| Crystal | Case | Method | Remark | Result |
|---|---|---|---|---|
| OH-covered a-SiO2 with 4.1 OH sites per nm² | reaction (O)2SiH(NMe2)* + H2O → (O)2SiH(OH)* + HNMe2 (co-reactant's ligand exchange; following O-H* + SiH(NMe2)3 → O-SiH(NMe2)2* + HNMe2 and then O-H* + O-SiH(NMe2)2* → (O)2SiH(NMe2)* + HNMe2; the grafted Si is bonded to two O of the surface), 1.45 nm² supercell | r2SCAN+rVV10 | one patch of a glass that a learned potential made | zero-point correction to the barrier height measured from the adsorbed reactants -0.08 eV; ZPE correction to the TS energy (relative to separated reactants) 0.03 eV; ZPE contribution to the adsorption energy of the intact reactant 0.11 eV; ZPE contribution to ΔE_rxn (separated products relative to separated reactants) 0.09 eV |
| (0001) surface of β-Si3N4 terminated by NH2 (6.0 nm⁻²) and NH (6.0 nm⁻²) | etch step (*N)2(*NH)Si(OCH3) + HF(g) → (*N)2(*NH)SiF + CH3OH(g) (HF replacing OCH3), 1.50 nm² surface cell | r2SCAN+rVV10 | - | ΔZPE‡ (relative to the adsorbed state) 0.02 eV; change in zero-point energy upon adsorption, before reaction 0.03 eV |
| Si0.5Ge0.5(100):OH,H with OH bonded to each dimer Si and H to each dimer Ge, on alternate sides of the row | reaction O-H* + InMe3 → O-InMe2* + CH4 (first ligand exchange), 1.22 nm² surface cell | r2SCAN+rVV10 | one random arrangement of the alloy | ΔZPE‡ (transition state minus adsorbed state) -0.11 eV; ZPE correction to the transition state energy, referenced to the separated reactants -0.03 eV; change in zero-point energy on adsorption, before reaction 0.08 eV; ZPE(separated products) − ZPE(separated reactants) 0.05 eV |
| H-terminated InN(000-1) | reaction NH2(g) + H* → NH3(g) (abstraction by a radical) at a surface N atom, 75% H coverage of the top-layer atoms, lateral cell area 1.30 nm² | r2SCAN+rVV10 | - | ΔZPE‡ (transition state minus adsorbed state) -0.14 eV; ZPE correction to the transition state energy, referenced to the separated reactants -0.02 eV; change in zero-point energy on adsorption, before reaction 0.13 eV; ZPE(separated products) − ZPE(separated reactants) 0.10 eV |